Simulation summary

## N on O's site near the interface of amorphous SiO2 on amorphous InGaZnO4, 0.8 Å into the amorphous InGaZnO4 from interface 1, at a site bonded to 1 Ga + 1 In + 1 Si
HSE06 results
remark: one site in one model; shallow levels aren't counted; includes a wider rearrangement of the stack; a more oxidized form may be more stable
stable charge state at the VBM of amorphous InGaZnO₄: 5 e
q(EF = E_CBM), a-InGaZnO₄: -1 e